1. Be2Sn2AsP3 (space group C2): evGW0 computed band gap Eg 1.73 eV
2. Li2In2SiS6 (space group Cc): HSE computed band gap Eg 3.25 eV; vs expt.: band gap = 3.61 eV
3. CsGaP (space group Immm): HSEsol computed band gap Eg 0.27 eV
4. Ag3AsSe3 (space group R3c): HSE computed band gap Eg 1.32 eV
5. RbInH2 (space group Cmcm): HSE computed band gap Eg 1.53 eV
6. USb2O6 (space group C2/m): HSE computed band gap Eg 2.60 eV
7. tetragonal double perovskite Sr2CdWO6 (space group I4/m): HSE computed band gap Eg 4.64 eV
8. TmAgS2 (space group I4_1md): HSE (remark: 4f levels left out) computed band gap Eg 1.89 eV
9. Mg2CdS3 (space group C2/m): HSE computed band gap Eg 2.67 eV
10. Hf2N2S (space group Immm): HSE computed band gap Eg 3.20 eV
11. Mg2SnGeN4 (space group Pmn2_1): HSE computed band gap Eg 2.72 eV
12. Cu2Mg28AlSbO32 (space group Cmmm): r²SCANh computed band gap Eg 2.39 eV
13. Ti3GeN (space group Pm-3m): r²SCAN computed band gap Eg 0.00 eV
14. NiSn(BO3)2 (space group R-3): r²SCAN+U+rVV10 computed band gap Eg 3.99 eV
15. Na2BSO4F3 (space group P-1): r²SCAN+rVV10 computed band gap Eg 6.89 eV
16. Na3ReN3 (space group P2_1/c): an optimally tuned hybrid with spin-orbit coupling computed band gap Eg 3.52 eV
17. CoMo17N36 (space group R3m): HSE computed band gap Eg 0.00 eV
18. Ga27As26N (space group P1): HSE computed band gap Eg 1.07 eV
19. Sb4Te5Se (space group Cm): HSE06 with spin-orbit coupling computed band gap Eg 0.00 eV
20. Ge2Sb2S5 (space group P-3m1): HSE computed band gap Eg 0.29 eV
21. Mg2GaSbN4 (space group Pmn2_1): HSE computed band gap Eg 2.64 eV
22. Ba3Pb2O7 (space group I4/mmm): HSE computed band gap Eg 1.16 eV
23. ZnBeS2 (space group R3m): DD-r²SCANH with spin-orbit coupling computed band gap Eg 4.46 eV
24. CdGe2O5 (space group P-1): HSE computed band gap Eg 3.60 eV